In-Ga-Zn oxide (amorphous, 4:1:1 metal atomic ratio), O atom (bonded to 2 In and 1 Ga; 3.87 Å from the defect) at an O vacancy (charge +2; the missing O was bonded to 4 In; nearest metals In at 2.2 Å, In at 2.2 Å, In at 2.7 Å, In at 3.4 Å and In at 3.7 Å)
functional: LAK on r2SCAN geometries
remark: such values missed their lab check; a learned potential made the glass; includes a lasting rearrangement of the glass
C_Q (e²qQ/h) of ¹⁷O: 3.81 MHz

amorphous In-Ga-Zn oxide (In:Ga:Zn = 1:3:6), O atom (bonded to 1 Ga and 2 Zn; 2.47 Å from the defect) at an O vacancy holding two H (charge 0; as two H on metals; the missing O was bonded to 1 In, 1 Ga and 2 Zn; nearest metals Ga at 1.8 Å, Zn at 1.8 Å, Zn at 2.5 Å, In at 2.9 Å and Zn at 3.5 Å)
functional: HSE06 on r2SCAN geometries
remark: such values missed their lab check; a learned potential made the glass; includes a lasting rearrangement of the glass
C_Q (e²qQ/h) of ¹⁷O: 5.75 MHz

amorphous InGaZnO4 quenched at 270 K/ps, O atom (bonded to 1 In and 3 Zn at 1.94 to 2.16 Å), pristine, quenched model 8
functional: r2SCAN with semicore states
remark: such values missed their lab check; a learned potential made the glass
C_Q (e²qQ/h) of ¹⁷O: 3.31 MHz

amorphous In-Zn oxide (In:Zn = 1:1), O atom (of a hydroxyl; neighbours Zn at 2.01 Å (which has 4 O), In at 2.15 Å (5 O), In at 2.23 Å (7 O); H at 0.997 Å; 1.0 Å from the defect) at interstitial H (charge -1; as a hydroxyl; nearest metals Zn at 2.4 Å, Zn at 2.5 Å, In at 2.5 Å, In at 2.6 Å and In at 2.7 Å)
functional: LAK on r2SCAN geometries
remark: such values missed their lab check; a learned potential made the glass; it may ionize in a larger cell; metals trap two of the electrons, and in HSE06 such forms are almost never as stable as charge +1; includes a lasting rearrangement of the glass
C_Q (e²qQ/h) of ¹⁷O: -4.33 MHz
electric field gradient asymmetry parameter: 0.47

In-Ga-Zn oxide (amorphous, 4:2:3 metal atomic ratio), O atom (bonded to 1 In, 1 Ga and 1 Zn at 1.80 to 2.08 Å), pristine, quenched model 2
functional: HSE06 on r2SCAN geometries
remark: such values missed their lab check; a learned potential made the glass
C_Q (e²qQ/h) of ¹⁷O: 4.42 MHz

In-Ga-Zn oxide (amorphous, 1:4:1 metal atomic ratio), O atom (bonded to 2 Ga and 1 Zn; 3.18 Å from the defect) at an O vacancy (charge +2; the missing O was bonded to 1 In and 2 Ga; nearest metals Ga at 2.4 Å, In at 2.5 Å, Ga at 2.9 Å, Ga at 2.9 Å and Ga at 3.3 Å)
functional: r²SCAN
remark: such values missed their lab check; a learned potential made the glass
C_Q (e²qQ/h) of ¹⁷O: 5.95 MHz
electric field gradient asymmetry parameter: 0.18

In-Ga-Zn oxide (amorphous, 5:1:6 metal atomic ratio), O atom (bonded to 3 In; 3.48 Å from the defect) at interstitial H (charge +1; as a hydroxyl; nearest metals Zn at 2.4 Å, Zn at 2.4 Å, In at 2.5 Å, Zn at 2.8 Å and In at 2.9 Å)
functional: r²SCAN
remark: such values missed their lab check; a learned potential made the glass
C_Q (e²qQ/h) of ¹⁷O: 3.18 MHz
electric field gradient asymmetry parameter: 0.32

amorphous In-Ga-Zn oxide (In:Ga:Zn = 2:2:1), O atom (bonded to 3 In and 1 Ga at 2.02 to 2.20 Å), defect-free, quenched sample 5
functional: r²SCAN
remark: such values missed their lab check; a learned potential made the glass
C_Q (e²qQ/h) of ¹⁷O: -2.50 MHz
electric field gradient asymmetry parameter: 0.75

amorphous ternary oxide containing gallium and zinc in a mole ratio of 2 to 1, O atom (bonded to 1 Ga and 3 Zn; 3.64 Å from the defect) at an O vacancy (charge +2; the missing O was bonded to 2 Ga and 2 Zn; nearest metals Ga at 1.8 Å, Zn at 2.3 Å, Zn at 2.6 Å, Ga at 2.6 Å and Zn at 3.0 Å)
functional: LAK on r2SCAN geometries
remark: such values missed their lab check; a learned potential made the glass; includes a lasting rearrangement of the glass
C_Q (e²qQ/h) of ¹⁷O: 3.96 MHz

amorphous ternary oxide containing indium and gallium in a mole ratio of 3 to 1, O atom (bonded to 4 In at 2.11 to 2.32 Å), pristine, quenched model 1
functional: r2SCAN with semicore states
remark: such values missed their lab check; a learned potential made the glass
C_Q (e²qQ/h) of ¹⁷O: -3.56 MHz

In-Ga-Zn oxide (amorphous, 2:1:3 metal atomic ratio), O atom (bonded to 2 In, 1 Ga and 1 Zn at 1.91 to 2.38 Å), pristine, quenched model 1
functional: LAK on r2SCAN geometries
remark: such values missed their lab check; a learned potential made the glass
C_Q (e²qQ/h) of ¹⁷O: 3.51 MHz

In-Ga-Zn oxide (amorphous, 1:3:2 metal atomic ratio), O atom (bonded to 2 Ga and 1 Zn; 2.63 Å from the defect) at an O vacancy holding one H (charge +1; as H on metal; the missing O was bonded to 2 Ga and 1 Zn; nearest metals Ga at 1.7 Å, Zn at 1.9 Å, Ga at 2.1 Å, Ga at 2.9 Å and In at 3.5 Å)
functional: r²SCAN
remark: such values missed their lab check; a learned potential made the glass
C_Q (e²qQ/h) of ¹⁷O: 4.65 MHz
electric field gradient asymmetry parameter: 0.67